Computed values

Q: What does DFT (r2SCAN) give for ordered Mg0.2Cd0.8S (R3m) (remark: signs depend on the cell's orientation)?
A: The second-harmonic coefficient (d33) is -11.9 pm/V, the second-harmonic coefficient (d22) is 9.41 pm/V and the second-harmonic coefficient (d31) is 6.17 pm/V.

Q: What does DFT (r2SCAN) give for half-Heusler TiPtSn (remark: signs depend on the cell's orientation)?
A: The second-harmonic coefficient (d14) is 46.6 pm/V.